DFT results

## bare monoclinic HfO2(001), surface Hf atom (bonded to 6 O; 1.1 Å below the surface's top heavy atom; one of 4 alike)
PBEsol ΔSCF on r2SCAN+rVV10 geometries results
remark: its lab check passed, but had no case like this; the surface is metastable, as it has a lower form; less sure for a transition metal in a compound
hafnium 4f7/2 core-electron binding energy shift (ΔCEBE) from the same level in the substrate: -0.12 eV